First-principles data

With DFT-r2SCAN, we obtain for a F–Si defect pair (F(O)–Si(In)) in bixbyite indium sesquioxide (charge +2, C1 symmetry, local vibrational mode: the 2nd highest of 5) a fractional contribution to the mode's kinetic energy from the larger contributor of 2 oxygen atoms 1.70 Å from the defect's silicon of 0.35, a mode kinetic energy fraction on the defect Si of 0.35, a fraction of the mode's kinetic energy on an O atom 1.70 Å from the defect's Si (smaller fraction of 2 such atoms) of 0.14, a mode kinetic energy fraction on O at 1.69 Å from the defect's Si of 0.08 and an angle between ⟨100⟩ and the displacement of the defect Si atom of 26 °.
With DFT-r2SCAN, we obtain for a substitutional Si impurity at the P site in zinc-blende indium monophosphide [F-43m, #216] (charge -1, Td symmetry, local vibrational mode: the only one, 3-fold degenerate) a mode kinetic energy fraction on the defect Si of 0.71, a fraction of the mode's kinetic energy on an In atom 2.53 Å from the defect's Si (largest fraction among 4 such atoms) of 0.03, a fraction of the mode's kinetic energy on an In atom 2.53 Å from the defect's Si (2nd largest fraction among 4 such atoms) of 0.03, a fraction of the mode's kinetic energy on an In atom 2.53 Å from the defect's Si (3rd largest fraction among 4 such atoms) of 0.03 and a mode kinetic energy fraction on the 4th largest contributor of the 4 In neighbours 2.53 Å from the defect's Si of 0.03.